When Ti4O5 (001) on Sr4P2O (001) is calculated with r2SCAN+rVV10 (remark: this method failed a lab check: work of separation), the ideal work of separation (W_sep) is 1.37 J m-2. We ran r2SCAN+rVV10 on Cr3C2 (001) on GaP (110), lattice match 2 (remark: this method failed a lab check: work of separation) and found that its ideal work of separation (W_sep) is 2.89 J m-2. We ran r2SCAN+rVV10 on Ag3AsS4 (010) on CaZnF4 (112) and found that its ideal work of separation (W_sep) is 0.547 J m-2, its shortest nearest-neighbour distance across the interface is 2.41 angstrom and its interface dipole Δ is -0.228 eV. We ran r2SCAN+rVV10 on Mg (0001) on BaSe (100) (remark: this method failed a lab check: work of separation) and found that its ideal work of separation (W_sep) is 0.433 J m-2. When cubic ZnS (110) on Rb2Se3 (010), lattice match 2 is calculated with r2SCAN+rVV10, the ideal work of separation (W_sep) is 0.380 J m-2, the shortest nearest-neighbour distance across the interface is 2.52 angstrom and the interface dipole Δ is 2.33 eV. We ran r2SCAN+rVV10 on Im-3m Li(100) on Pm-3m LaMg(100) and found that its ideal work of separation (W_sep) is 1.08 J m-2, its shortest nearest-neighbour distance across the interface is 2.69 angstrom and its Φ(film) − Φ(substrate) is -0.468 eV. We ran r2SCAN+rVV10 on F-43m InSb(110) on Fm-3m HgF2(110) and found that its ideal work of separation (W_sep) is 1.57 J m-2, its shortest nearest-neighbour distance across the interface is 1.99 angstrom and its interface dipole Δ is -0.762 eV. When P-31m BaSb2O6(11-20) on C2/c SrGa4O7(100) is calculated with r2SCAN+rVV10, the ideal work of separation (W_sep) is 1.45 J m-2, the shortest nearest-neighbour distance across the interface is 1.88 angstrom and the interface dipole Δ is 0.834 eV. We ran r2SCAN+rVV10 on Fm-3m NbN(100) on F-43m GaP(110) (remark: this method failed a lab check: work of separation) and found that its ideal work of separation (W_sep) is 1.21 J m-2. When Tc (0001) on rhombohedral LaAlO3 (0001) is calculated with r2SCAN+rVV10 (remark: this method failed a lab check: work of separation), the ideal work of separation (W_sep) is 1.07 J m-2. When Y2Ti2O7 (100) on TaON (100) is calculated with r2SCAN+rVV10, the ideal work of separation (W_sep) is 1.50 J m-2, the shortest nearest-neighbour distance across the interface is 1.92 angstrom and the interface dipole Δ is -0.668 eV. We ran r2SCAN+rVV10 on Bi (01-12) on Si2CN4 (100) (remark: this method failed a lab check: work of separation) and found that its ideal work of separation (W_sep) is 0.555 J m-2. When AlSb (110) on Ba5Sb4 (201), lattice match 2 is calculated with r2SCAN+rVV10, the ideal work of separation (W_sep) is 0.996 J m-2, the shortest nearest-neighbour distance across the interface is 2.65 angstrom and the interface dipole Δ is 1.41 eV. We ran r2SCAN+rVV10 on KBr (110) on GaAs (110) and found that its ideal work of separation (W_sep) is 0.239 J m-2, its shortest nearest-neighbour distance across the interface is 2.56 angstrom and its interface dipole Δ is -1.15 eV. When cubic HfO2 (110) on XeIF7 (112) is calculated with r2SCAN+rVV10, the ideal work of separation (W_sep) is 1.22 J m-2, the shortest nearest-neighbour distance across the interface is 2.01 angstrom and the interface dipole Δ is -1.57 eV. When V (100) on Mo2N (001) is calculated with r2SCAN+rVV10, the ideal work of separation (W_sep) is 6.10 J m-2, the shortest nearest-neighbour distance across the interface is 1.96 angstrom and the Φ(film) − Φ(substrate) is 0.0159 eV. We ran r2SCAN+rVV10 on MgBr2 (0001) on CuGaSe2 (101) and found that its ideal work of separation (W_sep) is 0.162 J m-2, its shortest nearest-neighbour distance across the interface is 3.51 angstrom and its interface dipole Δ is -0.0702 eV. We ran r2SCAN+rVV10 on InGaP2 (100) [zincblende (110)] on cubic HfO2 (110) and found that its ideal work of separation (W_sep) is 0.959 J m-2, its shortest nearest-neighbour distance across the interface is 1.81 angstrom and its interface dipole Δ is 2.41 eV. When R3c BiFeO3(11-20) on Pnma Sb2Se3(100) is calculated with r2SCAN+rVV10, the ideal work of separation (W_sep) is 0.629 J m-2, the shortest nearest-neighbour distance across the interface is 1.98 angstrom and the interface dipole Δ is 0.205 eV. When Sc3InN (100) on ScAlN2 (010) [wurtzite (10-10)] is calculated with r2SCAN+rVV10 (remark: this method failed a lab check: work of separation), the ideal work of separation (W_sep) is 1.86 J m-2. When GaAs (110) on ZnGa2O4 (110) is calculated with r2SCAN+rVV10, the ideal work of separation (W_sep) is 1.15 J m-2, the shortest nearest-neighbour distance across the interface is 1.93 angstrom and the interface dipole Δ is -0.0269 eV. When MnSb (10-11) on MoSi2 (101) is calculated with r2SCAN+rVV10, the ideal work of separation (W_sep) is 2.20 J m-2, the shortest nearest-neighbour distance across the interface is 2.44 angstrom and the Φ(film) − Φ(substrate) is -1.65 eV. When Mg (0001) on CaIn2P2 (10-10), lattice match 2 is calculated with r2SCAN+rVV10 (remark: this method failed a lab check: work of separation), the ideal work of separation (W_sep) is 0.539 J m-2. When CsF (110) on CuInS2 (101) is calculated with r2SCAN+rVV10, the ideal work of separation (W_sep) is 0.704 J m-2, the shortest nearest-neighbour distance across the interface is 2.05 angstrom and the interface dipole Δ is -2.25 eV.